First-principles data

[r2SCAN] Zr2NiP [Amm2, orthorhombic]: interband ε2 (0.5 eV) = 39, interband ε2 (0.75 eV) = 42, interband ε2 (1 eV) = 35, interband ε2 (1.25 eV) = 20, interband ε2 (1.5 eV) = 22, interband ε2 (2 eV) = 22
[r2SCAN+rVV10] Y5RuBi2 [Pnma, orthorhombic]: quadrupole coupling size (Bi) = 110 MHz, highest NQR line (Bi) = 16.9 MHz
[r2SCAN] CdUTiO6 [P-31c, trigonal]: computed least direct gap with spin-orbit coupling = 2.08 eV
[r2SCAN] Mg2Cu4Ga3 [Cmce, orthorhombic]: field gradient Vzz (Mg) = 0.93 ×10²¹ V/m², field gradient's asymmetry (Mg) = 0.53, quadrupole coupling size (Mg) = 4.49 MHz, highest NQR line (Mg) = 1.28 MHz